First-principles data

Formula & Symmetry & Theory & Energy above hull [meV/atom] & Cohesive energy [eV/atom] & Density [g/cm³] & Formation energy with spin-orbit coupling [eV/atom] \\
\hline
SnNaKBr6 & P-31c, no. 163 & r2SCAN+rVV10 & 43 & 2.85 & 3.61 & -1.248 \\